DFT results

compound & symmetry & system & method & remark & lowest optical phonon at the zone centre (negative if imaginary) [cm⁻¹] \\
\hline
WS3 & Pm-3m & -2.4% biaxial strain in the (111) plane & DFT-r2SCAN & doubtful & -50.07 \\